{"compound": "yttrium selenite", "space_group": "#176", "method": "r²SCAN + SOC", "r2SCAN gap with the coupling [eV]": 5.16}
{"compound": "Sr2PtSbN", "space_group": "P4/mmm", "method": "r²SCAN+rVV10", "width of hyperbolic range [eV]": 2.23, "mean interband ε2 from 800 to 2500 nm": 4.6}
{"compound": "SnGa₂Ba₈", "space_group": "#12", "method": "DFT (r2SCAN)", "volume [Å³ per atom]": 44.3}
{"compound": "Ag2Zn8Al", "space_group": "C2/m", "method": "DFT (r2SCAN)", "formation energy [eV per atom]": 0.02}
{"compound": "Ti3Ta3Pt2", "space_group": "Pmm2", "method": "DFT (r2SCAN)", "plasma frequency [eV]": 3.05, "rms Fermi velocity [×10⁵ m/s]": 3.67, "resistivity times mean free path [×10⁻¹⁶ Ω m²]": 21.0, "lowest plasma frequency [eV]": 2.91, "highest plasma frequency [eV]": 3.13, "resistivity times mean free path along best axis [×10⁻¹⁶ Ω m²]": 18.6}
{"compound": "Ga₃Pt₄La₂Si", "space_group": "#115", "method": "DFT (r2SCAN)", "electrons per atom (filled shells, Ga 4s)": 1.2, "band centre from the Fermi level (filled shells, Ga 4s) [eV]": -6.89, "electrons per atom (filled shells, Ga 4p)": 2.1, "band centre from the Fermi level (filled shells, Ga 4p) [eV]": -3.35, "electrons per atom (filled shells, Si 3p)": 2.7, "band centre from the Fermi level (filled shells, Si 3p) [eV]": -3.56}
{"compound": "Al₂Fe₄C", "space_group": "#141", "method": "DFT (r2SCAN)", "field gradient Vzz (Al) [×10²¹ V/m²]": -1.50, "field gradient's asymmetry (Al)": 0.07, "quadrupole coupling size (Al) [MHz]": 5.32, "highest NQR line (Al) [MHz]": 1.60, "field gradient Vzz (C) [×10²¹ V/m²]": -0.17, "field gradient's asymmetry (C)": 0.73}
{"compound": "C₈H₆EuNO₈", "space_group": "#2", "method": "r²SCAN+rVV10", "nearest neighbours (H–O) [Å]": 0.98, "nearest neighbours (H–C) [Å]": 1.08, "nearest neighbours (C–O) [Å]": 1.25, "nearest neighbours (N–O) [Å]": 1.32, "nearest neighbours (C–C) [Å]": 1.37, "nearest neighbours (Eu–O) [Å]": 2.32}
{"compound": "AlPSeS3", "space_group": "P1", "method": "DFT (r2SCAN)", "elastic constant (C11) [GPa]": 50.2, "elastic constant (C12) [GPa]": 2.2, "elastic constant (C13) [GPa]": 24.9, "elastic constant (C22) [GPa]": 44.0, "elastic constant (C23) [GPa]": 24.0, "elastic constant (C33) [GPa]": 44.1}
{"compound": "Ba₂LiNaCl₆", "space_group": "#14", "method": "r²SCAN+rVV10", "electron mass (along b) [m_e]": 1.9, "electron mass (at 6° from a) [m_e]": 2.3, "electron mass (at 6° from the normal to the ab plane) [m_e]": 7.4}
{"compound": "Pt₃CaSi₂", "space_group": "#12", "method": "DFT (r2SCAN)", "nearest neighbours (Si–Si) [Å]": 2.35, "nearest neighbours (Pt–Si) [Å]": 2.39, "nearest neighbours (Ca–Pt) [Å]": 2.97}
{"compound": "ZrSc₃Sb₄", "space_group": "#65", "method": "r²SCAN+rVV10", "remark": "metallic, and in good metals electrons carry most of the heat", "bulk over shear modulus": 1.75, "longitudinal sound speed [km/s]": 4.85, "transverse sound speed [km/s]": 2.77, "mean sound speed [km/s]": 3.07, "Debye temperature [K]": 313, "minimum lattice thermal conductivity [W/(m K)]": 0.68}